* GeSiN₂O [Cm], +1% equibiaxial strain in (001): PBEsol mean atomic volume 13.1 Å^3/atom
* CaZrIr₂ [P4/mmm], -3% equibiaxial strain in (001): r2SCAN (remark: doubtful) average Fermi velocity 7.462 10⁵ m/s